rSCAN gives double perovskite Ba₂LuRuO₆ (starting from the R3̄ structure) (remark: not the ground state; doubtful: it includes the strain energy of another functional's geometry) a ΔE relative to Fm3̄m of -0.01 meV/atom.
MACE-MPA-0 (machine-learned potential) predicts that Sr2MnNbO6 in I4/m has a ΔE relative to Fm3̄m of -25.29 meV/atom.